## trigonal ordered WS1.25Te0.75 (#156), uniaxial [1-100] strain of +2%, laterally clamped
PBE+D3(BJ) results
elastic strain energy: 4.230 meV atom⁻¹
σ (uniaxial, tension positive): 3.730 GPa

## PdTiMoSe6, free-standing 2D crystal, isotropic in-plane strain of +1.2%
SevenNet-l3i5 (machine-learned potential) results
elastic strain energy: 1.687 meV atom⁻¹
avg. in-plane σ_2D (tension > 0): 0.633 N/m

## monoclinic ZrGeSi2O8 (#10), +2% (100) biaxial strain, out-of-plane dimension fixed
rigid-ion Morse (force field) results
elastic strain energy: 15.30 meV atom⁻¹
mean in-plane normal stress in the tension-positive convention: 12.11 GPa

## tetragonal ordered CdS0.5Se0.5 (#123), uniaxial [001] strain of +1.6%, laterally clamped
PBEsol+SOC results
elastic strain energy: 2.124 meV atom⁻¹
σ (uniaxial, tension positive): 1.953 GPa

## ZrPtSi (F-43m), -1.5% biaxial strain in the (001) plane
DFT (PBE) results
elastic strain energy: 5.843 meV atom⁻¹
mean in-plane normal stress in the tension-positive convention: -3.168 GPa

## orthorhombic ordered Hf0.25Zr0.75O2 (#38), uniaxial strain ε = -4.5% along [001]
DFT (PBE) results
elastic strain energy: 21.85 meV atom⁻¹
σ (uniaxial, tension positive): -14.21 GPa

## MoSSe, sheet, -3% biaxial strain in its plane
DFT (PBEsol) results
elastic strain energy: 28.52 meV atom⁻¹
avg. in-plane σ_2D (tension > 0): -5.325 N/m

## Bi2Te3 (R-3m), +2.4% biaxial strain in the (0001) plane
PBE+D3(BJ) results
elastic strain energy: 7.293 meV atom⁻¹
mean in-plane normal stress in the tension-positive convention: 1.406 GPa

## In2GaAl3N6 (Cm), +1.5% biaxial strain in the (001) plane, other dimensions held
PET-MAD-S 1.6 (machine-learned potential) results
elastic strain energy: 7.097 meV atom⁻¹
mean in-plane normal stress in the tension-positive convention: 6.040 GPa

## tetragonal FePtNi6 (#123), -1.5% biaxial strain parallel to (001)
PET-OMat-S (machine-learned potential) results
elastic strain energy: 4.247 meV atom⁻¹
mean in-plane normal stress in the tension-positive convention: -4.037 GPa

## monoclinic ordered MgS0.25Se0.75 (#6), uniaxial [001] strain of -3.6%, laterally clamped
vdW-DF-cx results
elastic strain energy: 7.570 meV atom⁻¹
σ (uniaxial, tension positive): -2.586 GPa

## monoclinic ordered Mg0.2Zn0.8O (#8), -3.6% biaxial strain parallel to (100)
DFT (PBE) results
elastic strain energy: 18.86 meV atom⁻¹
mean in-plane normal stress in the tension-positive convention: -6.611 GPa

## H2ZnO2, free-standing 2D crystal, isotropic in-plane strain of +1%
PET-OMat-S (machine-learned potential) results
elastic strain energy: 0.934 meV atom⁻¹
avg. in-plane σ_2D (tension > 0): 0.834 N/m

## CuAu-type Ga0.5In0.5As, -1% biaxial strain parallel to (001)
DFT (LDA) results
elastic strain energy: 1.538 meV atom⁻¹
mean in-plane normal stress in the tension-positive convention: -0.987 GPa

## cubic cadmium oxide (CdO) (#216), -1% biaxial strain parallel to (110)
DFT (PBE) results
elastic strain energy: 1.218 meV atom⁻¹
mean in-plane normal stress in the tension-positive convention: -1.088 GPa

## hexagonal ordered Si0.5Ge0.5 (#186), -4.5% biaxial strain parallel to (0001)
GFN1-xTB (tight binding) results
elastic strain energy: 53.46 meV atom⁻¹
mean in-plane normal stress in the tension-positive convention: -8.707 GPa

## rhombohedral ordered ZnSn0.5Ge0.5O3 (#146), -1.6% biaxial strain parallel to (0001)
rigid-ion Morse (force field) results
elastic strain energy: 6.731 meV atom⁻¹
mean in-plane normal stress in the tension-positive convention: -6.717 GPa

## tetragonal ordered InP0.2As0.8 (#119), uniaxial strain ε = -1.5% along [110]
GFN1-xTB (tight binding) results
elastic strain energy: 0.569 meV atom⁻¹
σ (uniaxial, tension positive): -0.411 GPa

## trigonal WSiC2 (#156), +1% (0001) biaxial strain, out-of-plane dimension fixed
DFT (PBEsol) results
elastic strain energy: 3.716 meV atom⁻¹
mean in-plane normal stress in the tension-positive convention: 5.088 GPa

## Y3Sc2InN6 (Cm), +1.5% shear strain between [100] and [010]
PET-OMat-S (machine-learned potential) results
elastic strain energy: 0.832 meV atom⁻¹
shear stress: 1.339 GPa

## orthorhombic Hf4CN3 (#65), uniaxial [100] strain of +3%, laterally clamped
PET-MAD-S 1.6 (machine-learned potential) results
elastic strain energy: 12.77 meV atom⁻¹
σ (uniaxial, tension positive): 11.22 GPa

## In4Se3S, sheet, +1.6% biaxial strain in its plane
DFT (PBE) results
elastic strain energy: 3.429 meV atom⁻¹
avg. in-plane σ_2D (tension > 0): 0.969 N/m

## 4H-BaRuO3 (P63/mmc), +3% biaxial strain in the (0001) plane, other dimensions held
PET-OMAD-S (machine-learned potential) results
elastic strain energy: 19.38 meV atom⁻¹
mean in-plane normal stress in the tension-positive convention: 7.217 GPa

## orthorhombic CaPbTi2O6 (#25), uniaxial strain ε = -0.75% along [010]
DFT (PBEsol) results
elastic strain energy: 0.276 meV atom⁻¹
σ (uniaxial, tension positive): -0.981 GPa